monoclinic HfO2, Sn-Ti pair (SnHf–TiHf), charge -1, spin 1/2, about C1 symmetry, nucleus: Hf with 7 O at 2.05 to 2.25 Å, 3.38 Å from the atom with the most spin
functional: r²SCAN on HSE06 geometries
net spin within the atom's Voronoi cell: 0.004 electrons